* threefold-coordinated F adjacent to Al in polar HfO₂ at Δμ(O) = −2.8 eV: HSE06 (remark: Fermi level 2 eV below the conduction edge) defect formation energy 0.419 eV